First-principles data

We ran MACE-MPA-0+D3(BJ) (machine-learned potential) on ordered ZnIn0.5Ga1.5O4 in Cm and found that its bulk modulus is 163 GPa.